{"formula": "hydrogen-covered silicon (001) 2×1 surface", "case": "reaction SiCl2(g) + H* → SiHCl2* (insertion in a surface bond) at a surface Si atom, 2.36 nm² cell", "xc": "transition-state theory on rev-vdW-DF2//r²SCAN+rVV10", "remark": "not checked against measurements", "common logarithm of the rate constant in s⁻¹ for the adsorbed reactant to cross the barrier at 800 °C": 9.4, "common logarithm of the rate constant in s⁻¹ for the adsorbed reactant to cross the barrier at 1000 °C": 9.8}